Computed values

With GGA-PBEsol, we obtain for wurtzite zinc oxide [P6₃mc] (-1.5% biaxial strain in the (0001) plane) a bulk elastic modulus of 156 GPa. As measured, unstrained ZnO (wurtzite, P63mc) has a bulk modulus of 142.4 GPa.
Calculations on the strontium tin silicide SrSn₂Si₂ [P3̄m1] with r²SCAN yield a bulk elastic modulus of 44 GPa.
Calculations on the mercury gallium oxide HgGaO₂ [P6₃/mmc] with GGA-PBEsol yield a bulk elastic modulus of 130 GPa.
Calculations on cubic sodium antimonide [Fm3̄m] with GGA-PBEsol yield a bulk elastic modulus of 23 GPa.